DFT results

In0.375Al0.0625Ga0.5625P/GaAs, (001) orientation, at the in-plane lattice constant of GaAs
functional: HSE06 with spin–orbit coupling
CBO (second layer relative to the first layer): -0.290 eV
VBO (first layer relative to the second layer): -0.455 eV
calculated energy gap of the first layer: 2.049 eV
calculated energy gap of the second layer: 1.304 eV